{"formula": "SiZrO₄", "sg": "Cmmm", "xc": "SevenNet-0 (machine-learned potential)", "lowest optical phonon frequency at Γ (imaginary shown as negative) [cm-1]": 129.4}
{"formula": "ZrFe₆Si₆", "sg": "Cmmm", "case": "+2.25% uniaxial strain along [1-100], other dimensions held", "xc": "DFT-PBEsol", "remark": "doubtful", "density of electronic states g(E) within roughly 0.4 eV on either side of the Fermi level [states/eV per atom]": 0.860, "maximum local spin moment [μB]": 1.405}
{"formula": "Sr₃Hf₂SnO₉", "sg": "P4/mmm", "case": "+5.4% shear strain between [110] and [001]", "xc": "RPBE", "directional harmonic mean hole mass ⟨1/mh*⟩⁻¹ [m0]": 1.377}
{"formula": "Ga₂SeS", "case": "nanosheet, -0.5% biaxial strain in its plane", "xc": "RPBE", "remark": "doubtful", "ionization potential [eV]": 6.0}